Simulation summary

compound  symmetry  theory  stiffness matrix element C44 [GPa]  Poisson's ratio (Voigt–Reuss–Hill average)  theoretical Vickers hardness (H_v, empirical model) [GPa]  longitudinal acoustic velocity (polycrystalline average) [km s⁻¹]  v_t (polycrystal) [km s⁻¹]  Debye temperature (elastic) [K]
Ga7As6Sb  #160  DFT-PBEsol  35.62  0.251  5.909  4.688  2.705  312.2